{"compound": "tetragonal Cu2AgSbSe4", "space_group": "I-42m", "method": "hybrid DFT (HSE06)", "theoretical minimum direct band gap [eV]": 0.28, "theoretical energy gap including spin-orbit interaction [eV]": 0.21}
{"compound": "orthorhombic WVZr", "space_group": "Imma", "system": "(1 0 1) surface plane", "method": "DFT (r2SCAN)", "surface energy [J m⁻²]": 2.60}
{"compound": "epsilon-Bi2O3", "system": "(0 1 1) surface plane, on: anion", "method": "DFT (r2SCAN)", "ΔE_H* (anion site) [eV]": -0.15}
{"compound": "tetragonal WSrO4", "method": "DFT-PBEsol", "modulus of elasticity in shear [GPa]": 33, "E [GPa]": 85}